DFT results

* SrZn2F6 in P-31m: r2SCAN meta-GGA ω_LO,max 465 1/cm
* CaLa2Cu2O6 in I4/mmm: r2SCAN and HSE06 ω_LO,max 716 1/cm
* AlAsO4 (aluminium arsenate) in I-4: r2SCAN meta-GGA ω_LO,max 1036 1/cm
* Na2Ni3(PO4)2(OH)2 in C2/m: r2SCAN+U and HSE06 ω_LO,max 3541 1/cm